Simulation summary

DFT-LDA predicts that Nb$_3$S$_2$Te$_4$ (P3m1) (under 4.5 GPa pressure) has a density of states within about 0.2 eV of the Fermi level of 0.980 states/eV per atom.
HSE gives SnSb$_2$O$_6$ (C2/c) (-0.8% (001) biaxial strain) a calculated band gap of 0.38 eV.